{"compound": "trigonal FePd5H", "space_group": "P3", "method": "DFT-r2SCAN", "mass density [g/cm^3]": 10.68, "cohesive energy [eV per atom]": 4.01, "density of states at the Fermi energy [per eV per atom]": 0.40}
{"compound": "orthorhombic Y3Ir4Ga4", "space_group": "Immm", "method": "DFT-PBE", "B0 [GPa]": 124}